Simulation summary

r²SCAN+rVV10 predicts that amorphous Sb36Se37S27 (remark: a learned potential made the glass) has a density of 4.655 g/cm³, a Young's modulus of 20.2 GPa, a mean bond length of 2.560 Å and a formation energy of -0.160 eV/atom.
r²SCAN+rVV10 predicts that amorphous Hf69Si31 oxide (remark: a learned potential made the glass) has a density of 7.110 g/cm³, a Young's modulus of 116 GPa, a mean coordination of the cations of 5.57, a mean bond length of 1.994 Å and a formation energy of -3.46 eV/atom.
r²SCAN+rVV10 predicts that amorphous 35.1Ga2O3-37.8GeO2-27WO3 (mol%) (remark: a learned potential made the glass) has a density of 4.879 g/cm³, a Young's modulus of 58.2 GPa, a mean coordination of the cations of 4.47, a mean bond length of 1.838 Å and a formation energy of -1.95 eV/atom.
r²SCAN+rVV10 gives a-Si0.58Y0.37Al0.05O0.822N0.646 (remark: a learned potential made the glass) a density of 3.899 g/cm³, a Young's modulus of 131 GPa, a mean coordination of the cations of 4.98, a mean bond length of 2.030 Å and a formation energy of -2.45 eV/atom.
r²SCAN+rVV10 gives amorphous silicon boron aluminum oxynitride (B/(Si+B+Al) = 0.12, Al/(Si+B+Al) = 0.1, N/(N+O) = 0.2) (remark: a learned potential made the glass) a density of 2.370 g/cm³, a Young's modulus of 88.6 GPa, a mean coordination of the cations of 3.85, a mean bond length of 1.638 Å and a formation energy of -2.48 eV/atom.
r²SCAN+rVV10 predicts that amorphous Zn71Ge15W14 oxide (remark: a learned potential made the glass) has a density of 5.782 g/cm³, a Young's modulus of 82.1 GPa, a mean coordination of the cations of 4.38, a mean bond length of 1.931 Å and a formation energy of -1.78 eV/atom.
r²SCAN+rVV10 gives amorphous Zn52In48 oxide (remark: a learned potential made the glass) a density of 6.423 g/cm³, a Young's modulus of 108 GPa, a mean coordination of the cations of 4.89, a mean bond length of 2.085 Å and a formation energy of -1.66 eV/atom.
r²SCAN+rVV10 predicts that amorphous 55ZnO-28SiO2-17SnO2 (mol%) (remark: a learned potential made the glass) has a density of 4.797 g/cm³, a Young's modulus of 91.7 GPa, a mean coordination of the cations of 4.46, a mean bond length of 1.915 Å and a formation energy of -2.08 eV/atom.
r²SCAN+rVV10 gives a-Si0.92Al0.08O1.307N0.436 (remark: a learned potential made the glass) a density of 2.572 g/cm³, a Young's modulus of 114 GPa, a mean coordination of the cations of 3.99, a mean bond length of 1.669 Å and a formation energy of -2.41 eV/atom.
r²SCAN+rVV10 predicts that amorphous Ge25Te55S20 (remark: a learned potential made the glass) has a density of 4.791 g/cm³, a Young's modulus of 19.0 GPa, a mean coordination of 2.57, a mean bond length of 2.553 Å and a formation energy of -0.0368 eV/atom.
r²SCAN+rVV10 gives amorphous Ga54Ge26W20 oxide (remark: a learned potential made the glass) a density of 4.953 g/cm³, a Young's modulus of 59.8 GPa, a mean coordination of the cations of 4.55, a mean bond length of 1.845 Å and a formation energy of -1.95 eV/atom.
r²SCAN+rVV10 gives amorphous Si31Te69 (remark: a learned potential made the glass) a density of 4.454 g/cm³, a Young's modulus of 16.8 GPa, a mean coordination of 2.67, a mean bond length of 2.559 Å and a formation energy of 0.0236 eV/atom.
r²SCAN+rVV10 predicts that amorphous 69ZnO-19WO3-12SnO2 (mol%) (remark: a learned potential made the glass) has a density of 6.229 g/cm³, a Young's modulus of 84.5 GPa, a mean coordination of the cations of 4.73, a mean bond length of 1.967 Å and a formation energy of -1.81 eV/atom.
r²SCAN+rVV10 gives amorphous 47.2Ta2O5-41.5Bi2O3-11.3PbO (mol%) (remark: a learned potential made the glass) a density of 8.232 g/cm³, a Young's modulus of 64.2 GPa, a mean coordination of the cations of 5.68, a mean bond length of 2.160 Å and a formation energy of -2.35 eV/atom.
r²SCAN+rVV10 predicts that amorphous As29Ge11Se35Te25 (remark: a learned potential made the glass) has a density of 4.736 g/cm³, a Young's modulus of 17.5 GPa, a mean coordination of 2.54, a mean bond length of 2.509 Å and a formation energy of -0.0160 eV/atom.
r²SCAN+rVV10 predicts that amorphous 51.3HfO2-19.2Al2O3-20.5ZrO2-9Ta2O5 (mol%) (remark: a learned potential made the glass) has a density of 7.084 g/cm³, a Young's modulus of 144 GPa, a mean coordination of the cations of 5.82, a mean bond length of 2.022 Å and a formation energy of -3.46 eV/atom.